TaN (Fm-3m), free-standing 0.99 nm diameter [100] nanowire, 32 atoms per repeat, as Ta16N16; DFT-r2SCAN; fraction of bulk bonds broken in the ideal cut (bond cutoff 2.64 Å) 17 %; ratio of undercoordinated to total atoms N_uc/N_tot for the ideal bulk truncation 75 %
Ru2Al3 (#139), freestanding 0.63-nm-diameter nanowire oriented along the [100] direction, 7 atoms per repeat, as Al4Ru3; DFT-r2SCAN; fraction of bulk bonds broken in the ideal cut (bond cutoff 3.18 Å) 41 %; ratio of undercoordinated to total atoms N_uc/N_tot for the ideal bulk truncation 100 %